Formula  Space group  System  Functional  Electronic DOS in a window of about ±0.2 eV centered on the Fermi energy [states/eV per atom]
V5Pt  Cmmm  on the lattice of V5Ni  DFT-PBEsol  0.808